DFT results

crystal; symmetry; functional; formation energy [eV per atom]; experimental value
CH₂ClF; P2₁, no. 4; r2SCAN+rVV10; -0.70; -
LaSi; Cmcm, no. 63; r2SCAN; -0.81; LaSi (Pnma): formation enthalpy -130 kJ/mol (298 K)
ordered Ba₀.₃₇₅Sr₀.₆₂₅MoO₃; P222, no. 16; r2SCAN+U; -2.63; -
NiNpF6; Fm-3m; r2SCAN+U; -3.29; -